First-principles data

alpha-domeykite (Cu$_{3}$As); DFT-r2SCAN; G 42 GPa; E 112 GPa
LiNbO3-type FeGaO$_{3}$; r2SCAN+U; particle elongation (Gibbs–Wulff construction) 1
CuSiO3 (P63/m), (11-20) surface; r2SCAN+U+rVV10; surface formation energy 0.2 J m⁻²
K$_{2}$Sc$_{6}$Se$_{9}$ (No. 162); DFT-r2SCAN; bulk elastic modulus 43 GPa
(311)-oriented ThMnCu$_{4}$ surface (No. 216); DFT-r2SCAN; surface formation energy 1.5 J m⁻²
Pb$_{8}$Tb$_{18}$I$_{18}$Cl (No. 164); r2SCAN+rVV10; bulk elastic modulus 25 GPa
Sb2Te2S (R-3m); HSE06+D3; net magnetization 0.0 μB/atom
BaMg2Cu9 (R-3m); DFT-r2SCAN; ΔH$_{f}$ 0.0 eV per atom
K2OsO4 (I4/mmm); DFT-r2SCAN; bulk elastic modulus 88 GPa
(102)-oriented Li$_{3}$CuGa$_{4}$S$_{8}$ surface (No. 81); DFT-r2SCAN; surface formation energy 0.6 J m⁻²
ZrCo2Si2 (P4/nmm); DFT-r2SCAN; density 6.63 g/cm^3; formation energy with respect to competing phases 53 meV per atom; E$_{coh}$ per atom 5.59 eV per atom; density of states at the Fermi energy 0.52 per eV per atom
Ru$_{8}$GeSi$_{7}$ (No. 221); DFT-r2SCAN; weighted surface energy of the Wulff shape 1.63 J m⁻²; flatness of the Wulff construction 1; particle elongation (Gibbs–Wulff construction) 1; degree of sphericity of the equilibrium crystal habit 0.92; E$_{form}$ (5 nm NP) -0.420 eV per atom
Ni(NO3)2 (R-3), (0001) surface; r2SCAN+U+rVV10; surface formation energy 0.6 J m⁻²
SrMg4Te5 (P213); a learned potential, on slabs that it relaxed and DFT didn't; weighted surface energy ⟨γ⟩ from the Wulff construction (slabs optimised with an ML potential, not with DFT) 0.45 J m⁻²; Wulff area fraction of the main facet family from slabs relaxed with a machine-learning potential but not with DFT 43 %; equilibrium morphology flatness from MLFF-optimised slabs without DFT re-optimisation 1; elongation of the Wulff construction from slabs optimized with a machine learning interatomic potential but not with DFT 1; Wulff particle sphericity Ψ (surface slabs relaxed by a machine-learning force field, not DFT) 0.95
(111)-oriented ScHf$_{5}$Pd$_{16}$Si$_{7}$ surface (No. 107); DFT-r2SCAN; surface formation energy 1.9 J m⁻²
CdAsSe$_{2}$Br (No. 12); r2SCAN+rVV10; G 14 GPa; E 37 GPa